Task: estimate the DFT (r2SCAN) result for WMoSiGe3 (No. 8) (-0.5% uniaxial strain along [100]).
Answer: density of states within about 0.2 eV of the Fermi level 0.129 states/eV per atom, energy relative to the unstrained cell 0.454 meV/atom and uniaxial stress, positive in tension -2.036 GPa

Q: What does DFT-PBEsol give for PdIn2 (No. 166)?
A: The density of states within about 0.2 eV of the Fermi level is 0.383 states/eV per atom and the mean Fermi velocity is 8.830 10⁵ m/s.